First-principles data

Compound & System & Functional & Remark & N$_{s}$↑ − N$_{s}$↓ in the atom's PAW sphere [electrons] & p-orbital spin population in the atom's PAW sphere [electrons] \\
\hline
InGaZnO$_{4}$ with an amorphous structure & O atom (neighbours Ga at 1.85 Å (which has 4 O), Zn at 1.95 Å (4 O), Zn at 2.09 Å (4 O); H at 1.96 Å; 1.96 Å from the defect) at interstitial H (charge 0; as H on metal; nearest metals Zn at 1.7 Å, Ga at 2.4 Å, In at 2.7 Å, Zn at 2.8 Å and Ga at 2.9 Å) & r²SCAN & a learned potential made the glass; the structure isn't a minimum in HSE06; this form is never the stable one in HSE06 & 0.008 & 0.120 \\